compound, symmetry, case, theory, remark, result
A15 AlV3, -, +0.5% biaxial strain parallel to (001), PBEsol, doubtful, E_strained − E_unstrained -2.148 meV per atom
C4H5NO4Se, P-1, +1.6% uniaxial strain along [010], r2SCAN+D3(BJ), doubtful: a label or description may not fit the structure that was computed, E_strained − E_unstrained 0.061 meV per atom; uniaxial stress σ (positive in tension) 0.113 GPa
In2Ga2GeO8, C2/m, "-3% biaxial strain in the (001) plane, other dimensions held", PBEsol, -, E_strained − E_unstrained 27.06 meV per atom; average in-plane stress (σxx + σyy)/2 (tensile > 0) -10.78 GPa
monoclinic CaSrRb2AsP, Pm, uniaxial strain ∥ [100]: +3%, SevenNet-0+D3(BJ) (machine-learned potential), -, E_strained − E_unstrained 1.412 meV per atom; uniaxial stress σ (positive in tension) 0.427 GPa
orthorhombic Sn2PbSe3, Immm, "+2.25% (001) biaxial strain, out-of-plane dimension fixed", optPBE-vdW, -, E_strained − E_unstrained 8.926 meV per atom; average in-plane stress (σxx + σyy)/2 (tensile > 0) 2.153 GPa
Sn2Pb3Si3, Amm2, -0.75% biaxial strain in the (001) plane, PBEsol, -, E_strained − E_unstrained 0.710 meV per atom; average in-plane stress (σxx + σyy)/2 (tensile > 0) -0.484 GPa
orthorhombic TaSrNO2, Ima2, "-4.5% (001) biaxial strain, out-of-plane dimension fixed", PBEsol, -, E_strained − E_unstrained 93.57 meV per atom; average in-plane stress (σxx + σyy)/2 (tensile > 0) -27.85 GPa
tetragonal SnAg2MgSe4, I-42m, "+1.5% (110) biaxial strain, out-of-plane dimension fixed", PET-OMAD-S (machine-learned potential), -, E_strained − E_unstrained 4.061 meV per atom; average in-plane stress (σxx + σyy)/2 (tensile > 0) 1.558 GPa
tetragonal Au6LaSi2, P4/mmm, +1.6% biaxial strain parallel to (001), HSE06, doubtful, E_strained − E_unstrained 1.403 meV per atom
Y5Nb2O12, C2/m, "+2% biaxial strain in the (001) plane, other dimensions held", MACE-MPA-0 (machine-learned potential), -, E_strained − E_unstrained 11.24 meV per atom; average in-plane stress (σxx + σyy)/2 (tensile > 0) 6.241 GPa
GeSb6S10, R-3m, +1.5% biaxial strain in the (0001) plane, r2SCAN+rVV10, -, E_strained − E_unstrained 3.746 meV per atom; average in-plane stress (σxx + σyy)/2 (tensile > 0) 1.697 GPa
orthorhombic NaB6C, Amm2, +2% biaxial strain parallel to (001), PBEsol, -, E_strained − E_unstrained 8.566 meV per atom; average in-plane stress (σxx + σyy)/2 (tensile > 0) 8.449 GPa
triclinic V2Mg2O7, P-1, -1.5% biaxial strain parallel to (001), PBEsol, -, E_strained − E_unstrained 2.953 meV per atom; average in-plane stress (σxx + σyy)/2 (tensile > 0) -2.676 GPa
trigonal In6N4PAs, P3m1, -1% biaxial strain parallel to (0001), PET-OMAD-S (machine-learned potential), -, E_strained − E_unstrained 1.892 meV per atom; average in-plane stress (σxx + σyy)/2 (tensile > 0) -1.612 GPa
trigonal Sn4CuNi2Co, P3m1, sheared by +1.12% between the [0001] and [11-20] axes, PET-MAD-S 1.6 (machine-learned potential), -, E_strained − E_unstrained 0.472 meV per atom; τ_shear 0.793 GPa
C15 NbCo2, Fd-3m, +1.5% uniaxial strain along [001], PET-OMat-S (machine-learned potential), -, E_strained − E_unstrained 2.045 meV per atom; uniaxial stress σ (positive in tension) 3.432 GPa
Sn4SSe3, C2/m, "-2.4% uniaxial strain along [001], other dimensions held", LDA, -, E_strained − E_unstrained 4.883 meV per atom; uniaxial stress σ (positive in tension) -2.617 GPa
CdCr2VO6, R3, +1% uniaxial strain along [11-20], r2SCAN, "doubtful: the cells may differ in a second way, such as a distortion that only some of them made, so their differences needn't come from the stated change", E_strained − E_unstrained -9.376 meV per atom
rhombohedral Ga3Zn3Hf, R-3m, -1.5% biaxial strain parallel to (0001), PET-MAD-S 1.6 (machine-learned potential), -, E_strained − E_unstrained 5.324 meV per atom; average in-plane stress (σxx + σyy)/2 (tensile > 0) -3.307 GPa
rhombohedral Ag3Ca4Ge, R-3m, uniaxial strain ∥ [11-20]: -0.8%, SevenNet-l3i5 (machine-learned potential), -, E_strained − E_unstrained 0.254 meV per atom; uniaxial stress σ (positive in tension) -0.400 GPa
cubic BaKP, F-43m, -2.4% biaxial strain parallel to (110), r2SCAN, -, E_strained − E_unstrained 6.362 meV per atom; average in-plane stress (σxx + σyy)/2 (tensile > 0) -1.108 GPa
rhombohedral Hg3Cd2S5, R3m, "ε = +2.4% along [1-100], all other strain components zero", r2SCAN, -, E_strained − E_unstrained 3.659 meV per atom; uniaxial stress σ (positive in tension) 2.045 GPa
orthorhombic Al4CO4, Cmc21, sheared by +2.25% between the [010] and [100] axes, PET-OMat-S+D3(BJ) (machine-learned potential), -, E_strained − E_unstrained 1.240 meV per atom; τ_shear 1.378 GPa
beta-Cu2BaS2, -, uniaxial strain ∥ [110]: -1.5%, PET-MAD-S 1.6 (machine-learned potential), -, E_strained − E_unstrained 0.946 meV per atom; uniaxial stress σ (positive in tension) -1.101 GPa